Computed values

- 5-layer MoS₂ (stacking AbA, BaB, AcA, CaC, AcA), stacking written from the bottom layer up, anion sites capitalized: optB86b-vdW (remark: not checked against measurements; this method probably binds layers somewhat too strongly) interlayer E_bind (per interface) 25.31 meV/Å²